dried a-SiO2 with strained, exposed Si sites and 1.4 free OH/nm², reaction B2H6 → B2H5* + H* (in which further bonds part too, opening one of the surface's Si-O bonds), 1.45 nm² cell by r²SCAN+rVV10 (remark: one patch of a glass that a learned potential made; the slab has a lower form) => Bader charge of the reacting O atom at the transition state -1.60 e, Bader charge of the reacting Si atom at the transition state 3.29 e, Bader charge of the reacting B atom at the transition state 1.92 e, Bader charge of the reacting H atom at the transition state -0.73 e